Simulation summary

Within DFT (LDA), Ba2SrTi3O9 [P4mm] (+0.8% biaxial strain in the (001) plane) is found to have a volume of 12.1 A^3/atom.
Sr2CoMoO6 [Fm-3m] (at 2 GPa) was studied in DFT-PBEsol, where its average distance from each atom to its closest neighbor equals 2.087 Å.
Ga<sub>4</sub>InP<sub>5</sub> [I-4] (at the lattice parameters of InGa<sub>4</sub>As<sub>5</sub>) was studied in DFT (LDA), where its computed energy band gap equals 0.52 eV.
Within DFT-PBEsol, Al<sub>2</sub>Sc<sub>3</sub>N<sub>5</sub> [C2/m] is found to have a m<sub>h</sub>* (harmonic average over directions) of 0.419 m0.
MgZn3O4 [Pm] (at 2 GPa) was studied in DFT-PBE, where its longest O–X distance (X = first-shell neighbor) equals 2.011 Å and its (V − V<sub>0</sub>)/V<sub>0</sub> equals -1.530 %.
Mg<sub>2</sub>SrN<sub>2</sub> [P4mm] (uniaxial strain ε = -0.5% along [100]) was studied in AM05, where its CBM effective mass equals 0.22 m0.
AuInSb<sub>2</sub> [C2/m] was studied in DFT-PBEsol, where its density of states within about 0.2 eV of the Fermi energy equals 0.480 states/eV per atom.
Within DFT-PBEsol, AlSrS<sub>2</sub>F [P4/mmm] is found to have a bulk modulus B of 87 GPa.